Calculated properties

| crystal | symmetry | functional | SOC-induced valence-band spin splitting [meV] | spin-splitting parameter α of the valence band [eV Å] | spin splitting Δ$_{CB}$ [meV] | coefficient α of the linear-in-k spin splitting in the conduction band [eV Å] |
|---|---|---|---|---|---|---|
| monoclinic BaH$_2$Te$_2$O$_8$ | P2$_1$/c | r2SCAN + SOC | 0.00 | 0.00 | 0.00 | 0.00 |
| monoclinic NaYVO$_4$F | C2/m | r2SCAN + SOC | 0.00 | 0.00 | 0.00 | 0.00 |